Simulation summary

## gas-phase EI fragmentation pathway CHF2Cl + e⁻ → CHF2 + Cl⁺ + 2e⁻
ωB97M-V//ωB97X-D3(BJ) results
thermochemical threshold energy at 0 K: 16.70 eV

## I⁻ formation from gaseous ReI3 by electron-induced ion-pair dissociation, leaving ReI2⁺
PBE0-D3(BJ)//ωB97X-D3(BJ) results
remark: not checked against measurements
thermochemical threshold energy at 0 K: 7.58 eV